Formula; System; Theory; Remark; Migration energy ΔEm [eV]; Migration volume ΔVm = ∂Em/∂P [Å³]; dE_m/dε for in-plane biaxial strain, (001) plane (ε > 0 in tension, min. over orientations) [meV/%]; Highest slope of migration energy vs. tensile biaxial strain in the (001) plane among hop orientations [meV/%]; Lowest (signed) strain coefficient of the migration energy among orientations, under uniaxial tension along [110] [meV/%]; Highest change in migration barrier per unit tensile strain over all orientations, uniaxial stress along [110] [meV/%]
zincblende SiC; vacancy-mediated antimony diffusion on the silicon sublattice, path: the lowest for long-range travel, charge +1; HSE06 hybrid DFT; not checked against measurements; 6.48; 11.7; -355; 33; -197; 48